| crystal | functional | remark | result |
|---|---|---|---|
| elementary step Ru(PF2)2(PF3)* + * → Ru(PF2)2* + PF3* on Ru(0001) | harmonic transition-state theory on rev-vdW-DF2 | this method missed its lab check on barriers; a ligand is bound by another atom than usual | lg(k_fwd/s⁻¹) at 200 °C 8.2; lg(k_fwd/s⁻¹) at 300 °C 9.0; lg(k_fwd/s⁻¹) at 400 °C 9.6 |
| MoO(OH)* + H* → MoO* + H2O* step on the (110) surface of Mo | harmonic transition-state theory on r2SCAN+rVV10//rev-vdW-DF2 | the same calculation in rev-vdW-DF2 missed its lab check on barriers; the saddle is only one stage's, and another may be higher; DFT didn't follow the whole path | log10 of the site-normalized forward rate constant in s⁻¹ at unit coverages, 200 °C -8.1; log10 of the site-normalized forward rate constant in s⁻¹ at unit coverages, 300 °C -4.2; log10 of the site-normalized forward rate constant in s⁻¹ at unit coverages, 400 °C -1.5; log10 kb (s⁻¹ per site, unit coverages) at 300 °C 10.0 |